First-principles data

[r²SCAN+rVV10] Ru(0001), with a quarter layer of O in hcp hollows (2×2), O atom (in Cl3OW; bonded to W) of reacted WOCl4 (split into Cl3OW (on O and Ru) and Cl (on Ru)), coverage 0.99 per nm² (remark: other products may be lower): bond length O-W = 1.69 Å, height above the adsorbate-free surface's top heavy atom = 1.7 Å